DFT results

We ran OFR2 on SnCr₄ [I4/m, #87] and found that its formation enthalpy is 0.23 eV atom⁻¹.
When Co₃FeB₄ [Pmm2, #25] is calculated with PBEsol, the formation enthalpy is -0.46 eV atom⁻¹.